DFT results

r2SCAN+rVV10 gives the band of the bend of OH bonded to Hf and Si (one mode per cell) at the reacting site after the step Hf-O-H* + Hf(NMe2)4 → Hf-O-Hf(NMe2)3* + HNMe2 (earlier: HfCl4 binds at O-H and loses Cl as HCl, then H2O replaces the grafted group's Cl with OH, releasing HCl (three times)) on α-cristobalite SiO2(101) surface with 4.9 single silanol groups per nm² (1.6 nm² per periodic cell) (remark: the product may have lower forms) a relative contribution of the named vibration to the band of 69 %. r2SCAN+rVV10 predicts that the band of the rock of NH2 bonded to N (mixed with the bend of NH bonded to Mo and N; wag of NH2 bonded to two Si; one mode per cell) at the reacting site after the step N-MoF5* + N2H4 → N-MoF4(NHNH2)* + HF (earlier: MoF6 binds at N-H and loses F as HF; one surface proton had also moved) on β-Si3N4(0001) with NH2 and NH coverages of 6.0 and 6.0 nm⁻² (1.5 nm² per periodic cell) (remark: the product may have lower forms) has a relative contribution of the named vibration to the band of 38 %.